Calculated properties

Formula & Space group & Case & Theory & Computed band gap E$_g$ [eV] & lab value \\
\hline
MoSeTe & P63mc & sheet, 1 layer & HSE06@PBE & 1.84 & - \\
beta-cristobalite SiO$_2$ & No. 122 & - & PBEsol & 5.83 & SiO2 (phase not stated): band gap 9.0 eV (indirect) \\